Simulation summary

FeNi2Pt3 (Cmmm) was studied in r2SCAN+SOC, where its orbital moments (spins along c, Fe) equals 0.089 μB and its orbital moments (spins along a, Fe) equals 0.077 μB. LaAuZn (P-6m2) was studied in r²SCAN, where its field gradient Vzz (Au) equals 44.1 ×10²¹ V/m² and its field gradient's asymmetry (Au) equals 0.00. Zr2Mo3Co (R-3m) was studied in r2SCAN+SOC, where its orbital moments (spins along [0.50 1 −0.13], Zr) equals -0.005 μB, its orbital moments (spins along [0.50 1 −0.13], Mo) equals 0.001 μB and its orbital moments (spins along [0.50 1 −0.13], Co) equals 0.088 μB. Within r2SCAN+rVV10, BaIrGeBi (P4/nmm) is found to have a quadrupole coupling size (Ir) of 141 MHz and a highest NQR line (Ir) of 70.5 MHz. Within r2SCAN+SOC, valence-band holes in CaBi2O4 (C2/c) (remark: The holes are so heavy that they may hop rather than move in bands, which the calculation assumes) is found to have a highest power factor over relaxation time (300 K) of 4.5 ×10¹⁰ W/(m K² s), a highest power factor over relaxation time (600 K) of 5.3 ×10¹⁰ W/(m K² s) and a highest power factor over relaxation time (900 K) of 5.6 ×10¹⁰ W/(m K² s). non-crystalline Sb17Se83 (at.%) was studied in r²SCAN, where its static dielectric constant equals 11.311. Within r²SCAN, the 193Ir nuclear gamma resonance (NGR) spectrum of RhIr (C2/m) is found to have a quadrupole splitting (Ir) of -0.19 mm/s, a field gradient Vzz (Ir) of -1.21 ×10²¹ V/m² and a field gradient's asymmetry (Ir) of 0.40. A Sb antisite on the Ga site (SbGa) in GaAlSb2 (P-4m2) was studied in HSE06 (remark: further charges may be stable), where its zero phonon line (hole capture at charge 0) equals 0.71 eV, its relaxation energy (hole capture at charge 0) equals 0.11 eV, its mean phonon energy (hole capture at charge 0) equals 23 meV, its emission peak if radiative (hole capture at charge 0) equals 0.60 eV and its emission width at 300 K (hole capture at charge 0) equals 0.18 eV.